1. UAsS (I4/mmm), neutral missing S atom, calculated in a cell of 30 atoms: PBEsol average outward displacement of the defect's nearest neighbors 0.042 angstrom, max. displacement of host atoms 0.059 angstrom
2. In₂Ga₄PAs₅ (Cm), neutral missing Ga atom (site 3 of 4), calculated in a cell of 36 atoms: r²SCAN average outward displacement of the defect's nearest neighbors -0.147 angstrom, max. displacement of host atoms 0.165 angstrom